DFT results

HISS predicts that the (010) surface of Y6BiSe5 [C2/m] (18.4 Å film) (remark: doubtful: it includes the strain energy of another functional's geometry) has a surface energy σ of 0.9 J m⁻².
r²SCAN gives Ag substituting for Pd in Nb2Pd [P4/nmm] (1 in 8) a lattice parameter a of 3.306 Å, a unit cell dimension c of 9.385 Å, a doped-site bond distance d_avg, averaged over the 14 nearest neighbours of 2.981 Å and a relative change in volume per atom of 0.551 %.
vdW-DF3-opt1 predicts that the neutral Pd vacancy (13-fold site) in Pd5Al2 [P-1] (28-atom cell) has a DOS near EF (about ±0.4 eV) of 0.401 states/eV per atom.
WC gives Zr3In2Al [P4/mmm] a DOS near EF (about ±0.4 eV) of 0.724 states/eV per atom.
WC gives the (110) surface of TiPdNiSn [F-43m] (6.6 Å film) (remark: doubtful: it includes the strain energy of another functional's geometry) a surface energy σ of 1.6 J m⁻².
HSE12s gives a neutral O vacancy (1-fold site) in KFeMo2O8 [P-3m1] (36-atom cell) (remark: doubtful) a calculated maximum gap around the Fermi energy of 3.385 eV.
GGA-PBEsol predicts that the neutral Ge vacancy (site 2 of 9) in SnGe9Si6 [R3m] (48-atom cell) has a calculated E_gap (HOMO-LUMO) of 0.000 eV.
vdW-DF2 gives the (100) Ti2VSi2 surface [P4/mbm] (9.6 Å film) a net magnetic moment μ of 0.2 μB per atom.